First-principles data

reaction Co(Me-amd)2* → Co(CH3NC(CH2)NCH3)(Me-amd)* + H* on Si-terminated CoSi2(111) precovered with 6.1 I per nm², 1.49 nm² cell, Me-amd: N,N'-dimethylacetamidinate / RPBE//rev-vdW-DF2 (remark: the surface itself rearranges; the search may have missed a lower arrangement of the layer; it binds differently on the clean surface) / TS energy shift, covered minus clean surface, gas-referenced: 3.40 eV
reaction Hf(CpH)Cl* → Hf(CpH)* + Cl* on Hf/N-terminated HfN(100) / RPBE//rev-vdW-DF2 (remark: this method puts whole depositions too far uphill) / energy change of the surface reaction, each species adsorbed on its own: 0.40 eV